Simulation summary

monoclinic Ni₃Fe₅AlCr₃O₁₅N in Cm / r²SCAN / calculated band-gap energy 0.9 eV
monoclinic Cd₃TeO₅ in P2₁/c / r2SCAN+rVV10 / calculated band-gap energy 2.3 eV